Compound  Space group  Method  DFT-r2SCAN adsorption energy of atomic hydrogen [eV]  DFT-r2SCAN adsorption energy of atomic chlorine [eV]  r²SCAN adsorption energy difference ΔE_H* − ΔE_Cl* [eV]
Ni2CuO4 (100)  Fd-3m, #227  r2SCAN  -1.36  -0.48  -0.87